Simulation summary

r²SCAN+rVV10//rev-vdW-DF2 run on adsorbed CH3CCH on Al/Rh-terminated RhAl(110) (remark: the same calculation in rev-vdW-DF2 missed its lab check on binding energies) finished: harmonic free energy of adsorption at 10 Pa and 200 °C = -1.28 eV, harmonic free energy of adsorption at 10 Pa and 300 °C = -1.02 eV, harmonic free energy of adsorption at 10 Pa and 400 °C = -0.75 eV
optB88-vdW//rev-vdW-DF2 run on MoCl3 on Mo(111) (remark: the same calculation in rev-vdW-DF2 missed its lab check on binding energies; some starts fell apart, so it may be short-lived) finished: harmonic free energy of adsorption at 10 Pa and 200 °C = -5.61 eV, harmonic free energy of adsorption at 10 Pa and 300 °C = -5.33 eV, harmonic free energy of adsorption at 10 Pa and 400 °C = -5.04 eV
RPBE//rev-vdW-DF2 run on adsorbed Al(C2H5)2Cl on Al/Ir-terminated IrAl(110) (remark: the same calculation in rev-vdW-DF2 missed its lab check on binding energies) finished: harmonic free energy of adsorption at 10 Pa and 200 °C = 0.73 eV, harmonic free energy of adsorption at 10 Pa and 300 °C = 1.03 eV, harmonic free energy of adsorption at 10 Pa and 400 °C = 1.32 eV
r²SCAN+rVV10//rev-vdW-DF2 run on HI adsorbed on the Si-terminated TaSi2(10-12) surface (remark: the same calculation in rev-vdW-DF2 missed its lab check on binding energies) finished: harmonic free energy of adsorption at 10 Pa and 200 °C = 0.71 eV, harmonic free energy of adsorption at 10 Pa and 300 °C = 0.93 eV, harmonic free energy of adsorption at 10 Pa and 400 °C = 1.14 eV
rev-vdW-DF2 run on HCHO adsorbed on Si-terminated tetragonal WSi2(112) (remark: this method missed its lab check on binding energies) finished: harmonic free energy of adsorption at 10 Pa and 200 °C = -0.54 eV, harmonic free energy of adsorption at 10 Pa and 300 °C = -0.28 eV, harmonic free energy of adsorption at 10 Pa and 400 °C = -0.02 eV
r²SCAN+rVV10//rev-vdW-DF2 run on adsorbed HCHO on Al/Ni-terminated NiAl(110) (remark: the same calculation in rev-vdW-DF2 missed its lab check on binding energies) finished: harmonic free energy of adsorption at 10 Pa and 200 °C = -0.08 eV, harmonic free energy of adsorption at 10 Pa and 300 °C = 0.18 eV, harmonic free energy of adsorption at 10 Pa and 400 °C = 0.44 eV
rev-vdW-DF2 run on CH2CCHCCH adsorbed on Al-terminated θ-CuAl2(001) (remark: this method missed its lab check on binding energies) finished: harmonic free energy of adsorption at 10 Pa and 200 °C = -1.87 eV, harmonic free energy of adsorption at 10 Pa and 300 °C = -1.55 eV, harmonic free energy of adsorption at 10 Pa and 400 °C = -1.22 eV
rev-vdW-DF2 run on MoOI3 adsorbed on the Si-terminated Mo3Si(110) surface (remark: this method missed its lab check on binding energies) finished: harmonic free energy of adsorption at 10 Pa and 200 °C = -2.64 eV, harmonic free energy of adsorption at 10 Pa and 300 °C = -2.33 eV, harmonic free energy of adsorption at 10 Pa and 400 °C = -2.01 eV
r²SCAN+rVV10//rev-vdW-DF2 run on NH3 adsorbed on Ru(10-11) (remark: the same calculation in rev-vdW-DF2 missed its lab check on binding energies) finished: harmonic free energy of adsorption at 10 Pa and 200 °C = -0.22 eV, harmonic free energy of adsorption at 10 Pa and 300 °C = -0.01 eV, harmonic free energy of adsorption at 10 Pa and 400 °C = 0.20 eV
r²SCAN+rVV10//rev-vdW-DF2 run on NH3 on Pt(111) (remark: the same calculation in rev-vdW-DF2 missed its lab check on binding energies) finished: harmonic free energy of adsorption at 10 Pa and 200 °C = -0.22 eV, harmonic free energy of adsorption at 10 Pa and 300 °C = 0.00 eV, harmonic free energy of adsorption at 10 Pa and 400 °C = 0.22 eV
rev-vdW-DF2 run on cyclo-[CH2CH2CH2CH2CH2] on Si-terminated NiSi2(111) (remark: this method missed its lab check on binding energies) finished: harmonic free energy of adsorption at 10 Pa and 200 °C = 0.75 eV, harmonic free energy of adsorption at 10 Pa and 300 °C = 0.98 eV, harmonic free energy of adsorption at 10 Pa and 400 °C = 1.21 eV
r²SCAN+rVV10//rev-vdW-DF2 run on CH2NH on N-terminated ε-TaN(10-11) (remark: the same calculation in rev-vdW-DF2 missed its lab check on binding energies) finished: harmonic free energy of adsorption at 10 Pa and 200 °C = -2.31 eV, harmonic free energy of adsorption at 10 Pa and 300 °C = -2.04 eV, harmonic free energy of adsorption at 10 Pa and 400 °C = -1.76 eV
rev-vdW-DF2 run on adsorbed CH3N(CH3)CH2CH2NCH2 on Ni/Si-terminated NiSi(111) (remark: this method missed its lab check on binding energies) finished: harmonic free energy of adsorption at 10 Pa and 200 °C = -1.13 eV, harmonic free energy of adsorption at 10 Pa and 300 °C = -0.80 eV, harmonic free energy of adsorption at 10 Pa and 400 °C = -0.47 eV
optB88-vdW//rev-vdW-DF2 run on N2O on Ni(111) (remark: the same calculation in rev-vdW-DF2 missed its lab check on binding energies) finished: harmonic free energy of adsorption at 10 Pa and 200 °C = 0.57 eV, harmonic free energy of adsorption at 10 Pa and 300 °C = 0.82 eV, harmonic free energy of adsorption at 10 Pa and 400 °C = 1.07 eV
rev-vdW-DF2 run on Al(CH2CHCH2)(N(CH3)2)2 adsorbed on Al/Co-terminated CoAl(110) (remark: this method missed its lab check on binding energies; the program warned about an electronic state) finished: harmonic free energy of adsorption at 10 Pa and 200 °C = -1.63 eV, harmonic free energy of adsorption at 10 Pa and 300 °C = -1.26 eV, harmonic free energy of adsorption at 10 Pa and 400 °C = -0.89 eV
RPBE//rev-vdW-DF2 run on CoF2 adsorbed on the Si-terminated CoSi2(111) surface (remark: the same calculation in rev-vdW-DF2 missed its lab check on binding energies; some starts fell apart, so it may be short-lived) finished: harmonic free energy of adsorption at 10 Pa and 200 °C = -0.89 eV, harmonic free energy of adsorption at 10 Pa and 300 °C = -0.63 eV, harmonic free energy of adsorption at 10 Pa and 400 °C = -0.38 eV
r²SCAN+rVV10//rev-vdW-DF2 run on CHCCHO on Cu(111) (remark: the same calculation in rev-vdW-DF2 missed its lab check on binding energies) finished: harmonic free energy of adsorption at 10 Pa and 200 °C = -0.93 eV, harmonic free energy of adsorption at 10 Pa and 300 °C = -0.65 eV, harmonic free energy of adsorption at 10 Pa and 400 °C = -0.36 eV
r²SCAN+rVV10//rev-vdW-DF2 run on C2H2 adsorbed on Mo/Si-terminated tetragonal MoSi2(110) (remark: the same calculation in rev-vdW-DF2 missed its lab check on binding energies) finished: harmonic free energy of adsorption at 10 Pa and 200 °C = -2.03 eV, harmonic free energy of adsorption at 10 Pa and 300 °C = -1.77 eV, harmonic free energy of adsorption at 10 Pa and 400 °C = -1.50 eV
optB88-vdW//rev-vdW-DF2 run on Al(CH3)3 adsorbed on Al-terminated γ-TiAl(110) (remark: the same calculation in rev-vdW-DF2 missed its lab check on binding energies; some starts fell apart, so it may be short-lived) finished: harmonic free energy of adsorption at 10 Pa and 200 °C = 0.42 eV, harmonic free energy of adsorption at 10 Pa and 300 °C = 0.70 eV, harmonic free energy of adsorption at 10 Pa and 400 °C = 0.97 eV
rev-vdW-DF2 run on H2O on Co(0001) (remark: this method missed its lab check on binding energies) finished: harmonic free energy of adsorption at 10 Pa and 200 °C = 0.61 eV, harmonic free energy of adsorption at 10 Pa and 300 °C = 0.82 eV, harmonic free energy of adsorption at 10 Pa and 400 °C = 1.02 eV
r²SCAN+rVV10//rev-vdW-DF2 run on adsorbed cyclo[CH(CH2CH3)CH2CH2CH2CH2] on the Ni-terminated δ-Ni2Si(100) surface (axes b < a < c) (remark: the same calculation in rev-vdW-DF2 missed its lab check on binding energies) finished: harmonic free energy of adsorption at 10 Pa and 200 °C = 0.20 eV, harmonic free energy of adsorption at 10 Pa and 300 °C = 0.46 eV, harmonic free energy of adsorption at 10 Pa and 400 °C = 0.72 eV
r²SCAN+rVV10//rev-vdW-DF2 run on CH3Cl adsorbed on the Si-terminated Mo5Si3(110) surface (remark: the same calculation in rev-vdW-DF2 missed its lab check on binding energies) finished: harmonic free energy of adsorption at 10 Pa and 200 °C = 0.62 eV, harmonic free energy of adsorption at 10 Pa and 300 °C = 0.84 eV, harmonic free energy of adsorption at 10 Pa and 400 °C = 1.07 eV
r²SCAN+rVV10//rev-vdW-DF2 run on cyclo-CH(CH3)CH2CH2CH2CH2_ads at the Rh(111) surface (remark: the same calculation in rev-vdW-DF2 missed its lab check on binding energies; the slab's lower magnetic state isn't used) finished: harmonic free energy of adsorption at 10 Pa and 200 °C = 0.21 eV, harmonic free energy of adsorption at 10 Pa and 300 °C = 0.46 eV, harmonic free energy of adsorption at 10 Pa and 400 °C = 0.71 eV
rev-vdW-DF2 run on SiH3CH3 adsorbed on Si-terminated TiSi(210) (axes b < c < a) (remark: this method missed its lab check on binding energies) finished: harmonic free energy of adsorption at 10 Pa and 200 °C = 0.06 eV, harmonic free energy of adsorption at 10 Pa and 300 °C = 0.31 eV, harmonic free energy of adsorption at 10 Pa and 400 °C = 0.56 eV